DFT results

Crystal, Case, Functional, Result
the product complex of the gas-phase protolysis WH(O)F3 + H2 → WH2(O)F2 + HF, singlet, ωB97X-D3(BJ), r_H–F (bond formed during the reaction) 0.94 angstrom; Mayer bond order of the H–F bond formed in the reaction 0.93
the transition state of the gas-phase protolysis SiHF3 + H2 → SiH2F2 + HF, singlet path, ωB97X-D3(BJ), interatomic distance R(H-F) of the incipient bond 1.19 angstrom; Mayer bond order of the forming H-F bond 0.38
"reactant-side complex (gas-phase protolysis, Ga(OH)F₂ + H₂O → Ga(OH)₂F + HF)", calculated as a singlet, ωB97X-D3(BJ), r_H–F (bond formed during the reaction) 2.53 angstrom; Mayer bond order of the H–F bond formed in the reaction 0.00
first-order saddle point along the gas-phase silylation pathway from RuOF₄ + SiH₂Cl₂ to RuO(SiHCl₂)F₃ + HF, singlet pathway, ωB97X-D3(BJ), interatomic distance R(H-F) of the incipient bond 1.37 angstrom; Mayer bond order of the forming H-F bond 0.22